First-principles data

The (100) surface of TiZrSi<sub>2</sub> (Pmn2<sub>1</sub>, orthorhombic) (film 7.5 angstroms in thickness) was studied in GGA-PBE, where its vacuum work function equals 3.7 eV.
Within r²SCAN, the (010) surface of BaSeS (Cc, monoclinic) (film 7.4 angstroms in thickness) is found to have an EA of 2.6 eV.